Simulation summary

At the PBEsol level, LaHfAu2Ga2 (P-6m2) shows a resistivity times mean free path, ρλ (in the basal plane) of 18.73 10⁻¹⁶ Ω m², a resistivity times mean free path, ρλ (along c) of 11.88 10⁻¹⁶ Ω m², a Poisson's ratio (Hill average) of 0.292, a longitudinal speed of sound in a polycrystal of 3.903 km/s, a transverse speed of sound in a polycrystal of 2.114 km/s and an elastic Debye temperature of 257.4 K.
According to PBEsol, tetragonal LaMo2Si2C (P4/mmm, no. 123) has a resistivity times mean free path, ρλ (in the basal plane) of 15.25 10⁻¹⁶ Ω m², a resistivity times mean free path, ρλ (along c) of 17.27 10⁻¹⁶ Ω m², a Poisson's ratio (Hill average) of 0.247, a longitudinal speed of sound in a polycrystal of 6.870 km/s, a transverse speed of sound in a polycrystal of 3.982 km/s and an elastic Debye temperature of 522.3 K.
According to r2SCAN, tetragonal Mo2CuRh (P4/mmm, no. 123) has a resistivity times mean free path, ρλ (in the basal plane) of 6.854 10⁻¹⁶ Ω m² and a resistivity times mean free path, ρλ (along c) of 5.820 10⁻¹⁶ Ω m².
At the r2SCAN level, tetragonal MoRuCu (I4mm, no. 107) (lattice fixed to that of TaRuCu) shows a resistivity times mean free path, ρλ (in the basal plane) of 9.885 10⁻¹⁶ Ω m² and a resistivity times mean free path, ρλ (along c) of 12.27 10⁻¹⁶ Ω m².
According to BEEF-vdW, hexagonal ScPdGa (P-6m2, no. 187) has a resistivity times mean free path, ρλ (in the basal plane) of 16.02 10⁻¹⁶ Ω m² and a resistivity times mean free path, ρλ (along c) of 9.818 10⁻¹⁶ Ω m².
At the PBEsol level, trigonal WNbC (P-3m1, no. 164) shows a resistivity times mean free path, ρλ (in the basal plane) of 11.06 10⁻¹⁶ Ω m², a resistivity times mean free path, ρλ (along c) of 10.69 10⁻¹⁶ Ω m², a Poisson's ratio (Hill average) of 0.266, a longitudinal speed of sound in a polycrystal of 6.273 km/s, a transverse speed of sound in a polycrystal of 3.542 km/s and an elastic Debye temperature of 498.5 K.
At the r2SCAN level, tetragonal MgRh2Al (P4/mmm, no. 123) shows a resistivity times mean free path, ρλ (in the basal plane) of 11.24 10⁻¹⁶ Ω m² and a resistivity times mean free path, ρλ (along c) of 12.44 10⁻¹⁶ Ω m².
According to r2SCAN, tetragonal Hf3Cu (P4/mmm, no. 123) (lattice fixed to that of Hf3Pd) has a resistivity times mean free path, ρλ (in the basal plane) of 12.85 10⁻¹⁶ Ω m² and a resistivity times mean free path, ρλ (along c) of 29.28 10⁻¹⁶ Ω m².
At the r2SCAN level, WMoPt2 (I4/mmm) (on the lattice of WMoRh2) shows a resistivity times mean free path, ρλ (in the basal plane) of 9.835 10⁻¹⁶ Ω m² and a resistivity times mean free path, ρλ (along c) of 7.982 10⁻¹⁶ Ω m².
At the r2SCAN level, rhombohedral BaAuCuZn (R3m, no. 160) shows a resistivity times mean free path, ρλ (in the basal plane) of 11.48 10⁻¹⁶ Ω m² and a resistivity times mean free path, ρλ (along c) of 25.77 10⁻¹⁶ Ω m².
At the PBEsol level, trigonal Pd3MgCu2 (P-3m1, no. 164) shows a resistivity times mean free path, ρλ (in the basal plane) of 8.158 10⁻¹⁶ Ω m², a resistivity times mean free path, ρλ (along c) of 11.06 10⁻¹⁶ Ω m², a Poisson's ratio (Hill average) of 0.346, a longitudinal speed of sound in a polycrystal of 4.867 km/s, a transverse speed of sound in a polycrystal of 2.364 km/s and an elastic Debye temperature of 328.6 K.
According to PBEsol, rhombohedral CoPtSi4 (R-3m, no. 166) has a resistivity times mean free path, ρλ (in the basal plane) of 15.74 10⁻¹⁶ Ω m², a resistivity times mean free path, ρλ (along c) of 20.98 10⁻¹⁶ Ω m², a Poisson's ratio (Hill average) of 0.364, a longitudinal speed of sound in a polycrystal of 5.882 km/s, a transverse speed of sound in a polycrystal of 2.722 km/s and an elastic Debye temperature of 377.8 K.